Calculated properties

Ni3Sn [P63/mmc], Be substituting for Sn, 1 in 6
functional: HSE06
energy of substitution: 1.00 eV

Ga₇As₂Sb₅ [I4̄m2], substitutional Sn on the Sb site (site 3 of 3), substituted fraction x = 1/10
functional: MACE-MPA-0 (machine-learned potential)
energy of substitution: 0.52 eV

Bi₃InTe₆ [Cm], substitutional Zr on the Bi site (site 3 of 3), substituted fraction x = 1/9
functional: MACE-MPA-0+D3(BJ) (machine-learned potential)
remark: doubtful
energy of substitution: -1.05 eV

Ag₂HgSnS₂Se₂ [C2], substitutional Te on the Se site, substituted fraction x = 1/8
functional: PET-OMAD-S (machine-learned potential)
energy of substitution: 0.29 eV

LaAg6Al2 [P4/mmm], Sn substituting for Al, 1 in 8
functional: vdW-DF3-opt1
remark: doubtful: it includes the strain energy of another functional's geometry
energy of substitution: -0.15 eV

tungsten hemiboride [I4/mcm], substitutional Ga on the W site, substituted fraction x = 1/16
functional: PBEsol
energy of substitution: 1.29 eV

Al₆P₅Sb [P3m1], substitutional S on the P site (site 5 of 5), substituted fraction x = 1/15
functional: PBEsol
energy of substitution: 0.25 eV

Ag2HgSnS3Se [Cm], P substituting for S (site 1 of 2), 1 in 12
functional: PBEsol
remark: doubtful
energy of substitution: 1.13 eV

chalcopyrite zinc germanium diarsenide, substitutional Si on the Zn site, substituted fraction x = 1/16
functional: HSE06
remark: doubtful: it includes the strain energy of another functional's geometry
energy of substitution: 2.37 eV

MgHg2Te3 [Imm2], Be substituting for Mg, 1 in 5
functional: r2SCAN
energy of substitution: 1.35 eV

K₂CaHfSe₄ [P2/m], substitutional Rb on the K site (site 2 of 2), substituted fraction x = 1/8
functional: PBEsol
energy of substitution: 0.21 eV

Ba₃Hg₁₀In [C2/m], substitutional Au on the Hg site (10-fold site), substituted fraction x = 1/20
functional: r2SCAN
energy of substitution: -0.17 eV